- TiV2Cr (space group Fm-3m): PBEsol bulk modulus B0 187 GPa
- SrPtGa6 (space group P4/mmm): PBEsol bulk modulus B0 77 GPa
- TaCu2 (space group Fd-3m): MACE-MPA-0 (machine-learned potential) bulk modulus B0 164 GPa
- Sr3Sc2O7 (space group I4/mmm): MACE-MPA-0 (machine-learned potential) bulk modulus B0 107 GPa